Calculated properties

When the reaction PH3(g) + Cl* → PH2* + HCl(g) (exchange with a surface group; the two bonds swap partners) at a surface Si atom on Cl-passivated Si(111) (slab area 1.15 nm² per cell) is calculated with RPBE//r2SCAN+rVV10 (remark: not checked against measurements), the pre-reaction adsorption energy (negative = energetically favorable) is 0.07 eV and the E_rxn (non-interacting reactants to non-interacting products) is 0.60 eV.
When the reaction PH3(g) → PH2* + H* (dissociative adsorption; PH2 goes to the Ga atom and H to the Sb atom) at two bonded surface atoms (bare Ga and bare Sb) on GaAs(110) surface without adsorbates (periodic surface cell, 1.35 nm²) is calculated with RPBE//r2SCAN+rVV10 (remark: not checked against measurements), the ΔE_ads before reaction (negative if bound) is -0.16 eV and the reaction energy from separated reactants to product is 0.67 eV.
We ran ωB97M-V//r2SCAN+rVV10 on the reaction PH3(g) → PH2* + H* (dissociative adsorption; PH2 goes to the In atom and H to the Sb atom) at two bonded surface atoms (bare In and bare Sb) on InSb(110) surface without adsorbates (periodic surface cell, 1.80 nm²) (remark: not checked against measurements) and found that its ΔE_ads before reaction (negative if bound) is -0.67 eV and its reaction energy from separated reactants to product is -0.27 eV.
When the reaction InMe3 → InMe2* + Me* (dissociative adsorption) on pristine wurtzite ZnO(10-10) (periodic surface cell, 1.34 nm²) is calculated with r2SCAN+rVV10 (remark: not checked against measurements), the ΔE_ads before reaction (negative if bound) is -1.92 eV and the reaction energy from separated reactants to product is -2.08 eV.
When the reaction Ge-H* + TiCl4 → Ge-TiCl3* + HCl (ligand exchange on a hydrogen-ended surface) on Ge(111) whose outermost Ge atoms each hold one H (periodic surface cell, 1.25 nm²) is calculated with RPBE//r2SCAN+rVV10 (remark: not checked against measurements), the ΔE_ads before reaction (negative if bound) is 0.20 eV, the reaction energy with both reactants and products at infinite separation is 1.36 eV, the reaction energy ΔE, separated reactants → adsorbed products (before desorption) is 1.44 eV and the E_des of the gaseous product is -0.09 eV.
When the reaction AlCl3(g) + H* → AlCl2* + HCl(g) (exchange with a surface group; the molecule's Cl atom bonds to the surface group's H atom, and the rest of the molecule stays on the surface) at a surface In atom on H-covered InN(0001) (H on three top atoms in four, 1.30 nm² cell) is calculated with HSE06-D3(BJ)//r2SCAN+rVV10 (remark: not checked against measurements), the ΔE_ads before reaction (negative if bound) is -1.87 eV, the reaction energy with both reactants and products at infinite separation is -0.50 eV, the reaction energy ΔE, separated reactants → adsorbed products (before desorption) is -0.76 eV and the E_des of the gaseous product is 0.26 eV.
We ran ωB97M-V//r2SCAN+rVV10 with a CCSD(T) cluster correction on the reaction O-H* + InMe3 → O-InMe2* + CH4 (first ligand exchange) on α-quartz SiO2(0001), geminal silanol coverage 9.7 nm⁻² (periodic surface cell, 1.44 nm²) (remark: not checked against measurements) and found that its ΔE_ads before reaction (negative if bound) is -0.72 eV, its reaction energy with both reactants and products at infinite separation is -2.01 eV, its reaction energy ΔE, separated reactants → adsorbed products (before desorption) is -2.17 eV and its E_des of the gaseous product is 0.17 eV.
When the etch step (*GeH)(*Si)2Si(OH) + HCl(g) → (*Si)2SiCl(OH) + *GeH2 (HCl breaking the Si-Ge dimer bond) on Si0.5Ge0.5(100), OH-terminated Si and H-terminated Ge in each dimer, on alternate sides of the row (one Si whose initial neighbour distances are O 1.66, Si 2.35, Si 2.37, Ge 2.47 Å, in a 1.22 nm² cell) is calculated with r2SCAN+rVV10 (remark: not checked against measurements; one random arrangement of the alloy), the adsorption energy of the reactant in the initial state, negative when bound is -0.47 eV and the reaction energy relative to the separated reactants is -1.12 eV.
When the reaction GaH(g) + H* → GaH2* (insertion in a surface bond) at a surface N atom on H-passivated AlN(000-1) (75% H coverage of the top-layer atoms, lateral cell area 1.00 nm²) is calculated with r2SCAN+rVV10 (remark: not checked against measurements), the ΔE_ads before reaction (negative if bound) is -1.57 eV and the reaction energy from separated reactants to product is -1.82 eV.
We ran RPBE//r2SCAN+rVV10 on the ligand transfer F* + Zn(CH3)2 → CH3* + ZnF(CH3), which hands CH3 to a top In atom (originally bonded to 6 F) on InF3(01-12) (1.17 nm^2 surface supercell) (remark: not checked against measurements) and found that its adsorption energy of the reactant in the initial state, negative when bound is 0.71 eV, its reaction energy before product desorption, relative to the separated reactants is -0.31 eV and its ΔE_rxn (separated reactants → separated products, lowest-energy surface configuration found) is 0.29 eV.
When the ligand transfer F* + SiCl2(CH3)2 → Cl* + SiFCl(CH3)2, which hands Cl to a top In atom (originally bonded to 3 O and 3 F) on F-terminated bixbyite In2O3(111) (3.4 F nm⁻²) (1.78 nm^2 surface supercell) is calculated with HSE06-D3(BJ)//r2SCAN+rVV10 (remark: not checked against measurements; the reagent may bind far more strongly at the surface's O), the adsorption energy of the reactant in the initial state, negative when bound is -0.56 eV.
When the ligand transfer F* + AlCl2(CH3) → Cl* + AlFCl(CH3), which hands Cl to a top La atom (originally bonded to 9 F) on LaF3(0001) (1.33 nm^2 surface supercell) is calculated with rev-vdW-DF2//r2SCAN+rVV10 (remark: not checked against measurements), the adsorption energy of the reactant in the initial state, negative when bound is -1.91 eV.